Simulation summary

As₂GaIn₃Sb₂ (R3m, #160), neutral V(In) center (next to 3 As and 1 Sb), supercell size: 32 atoms, reference: pure elements by AM05 (remark: doubtful: it includes the strain energy of another functional's geometry) -> energy of formation 2.99 eV
InGa3Te2Se2 (P3m1), neutral Ga interstitial, 32-atom cell, from the pure elements by SevenNet-l3i5+D3(BJ) (machine-learned potential) -> energy of formation 0.57 eV
Ge₂SiSn (Pm, #6), neutral V(Ge) center (site 6 of 6), supercell size: 24 atoms, reference: pure elements by AM05 (remark: doubtful: it includes the strain energy of another functional's geometry) -> energy of formation 1.43 eV
Al₅Mo (P6₃22, #182), neutral V(Mo) center, Al-rich limit, 48-atom supercell by WC (remark: doubtful: it includes the strain energy of another functional's geometry) -> energy of formation 1.59 eV
CNTi₂ (R-3m, #166), neutral C(N) center, supercell size: 28 atoms, reference: pure elements by LDA (remark: doubtful: it includes the strain energy of another functional's geometry) -> energy of formation 2.41 eV
MoS₂Se₂Ti (P3m1, #156), neutral Fᵢ center, supercell size: 24 atoms, reference: pure elements by rev-vdW-DF2 -> energy of formation -2.47 eV
Al₄GaInP₆ (C222, #21), neutral V(P) center (next to 4 Al), supercell size: 24 atoms, reference: pure elements by PET-OMat-S (machine-learned potential) -> energy of formation 3.81 eV
B₂NP (P3m1, #156), neutral V(B) center (3-fold site), supercell size: 36 atoms, reference: pure elements by PET-OMat-S (machine-learned potential) -> energy of formation 0.91 eV
hexagonal NiSe, neutral V(Se) center, Ni-rich limit, 32-atom supercell by LDA (remark: doubtful: it includes the strain energy of another functional's geometry) -> energy of formation 1.18 eV
AlInN₅Sc₃ (Imm2, #44), neutral V(Sc) center (site 1 of 3), supercell size: 30 atoms, reference: pure elements by LAK (remark: doubtful: it includes the strain energy of another functional's geometry) -> energy of formation 9.06 eV
GaInO₄Zn (R3m, #160), neutral V(Ga) center, supercell size: 28 atoms, reference: pure elements by MACE-MPA-0+D3(BJ) (machine-learned potential) -> energy of formation 8.42 eV
lonsdaleite (C) (P63/mmc), neutral H interstitial, 72-atom cell, from the pure elements by SevenNet-l3i5 (machine-learned potential) -> energy of formation 3.63 eV